Calculated properties

| Compound | Space group | Theory | Bulk modulus [GPa] |
|---|---|---|---|
| orthorhombic Cs2AgNbTe4 | Fddd | r²SCAN+rVV10 | 16 |
| Ni2FeF6 | P21/c | r²SCAN+U | 120 |
| monoclinic Ti3Ta2V4WO20 | Cm | r²SCAN+U | 185 |
| tetragonal TiPt4Zn2Al | P4/mmm | PBEsol | 212 |
| rhombohedral K6CdTl6Pb6 | R-3 | r2SCAN | 16 |
| cubic Ba2HgTaO6 | Fm-3m | r2SCAN | 130 |
| monoclinic Bi2Ti4O11 | C2/c | r²SCAN+U | 127 |
| monoclinic Pt4IrSe4 | P21/c | r2SCAN | 144 |